First-principles data

PBEsol+U+V (U and V by linear response) run on FeMoO3 in Pnma, element: Mo finished: largest moment of an atom by PBEsol+U+V = 3.37 μB
HSE06 run on Cs3F7Mg2 in I4/mmm finished: computed least direct gap = 8.53 eV, density = 4.65 g/cm³, energy above competing phases = 39 meV/atom
r2SCAN run on Rh2PtAl2 in P4/mmm finished: density = 11.00 g/cm³, energy above competing phases = 68 meV/atom, cohesive energy = 5.65 eV/atom, states at Fermi level = 0.61 per eV per atom
r²SCAN+rVV10 run on Cu2Gd in Imma (remark: the magnetic order is undecided) finished: largest atomic moment = 7.13 μB, magnetisation = 1.64 T, size of the spin polarisation at Fermi level = 4 %, lead of parallel spins over the best other order = 2 meV per magnetic atom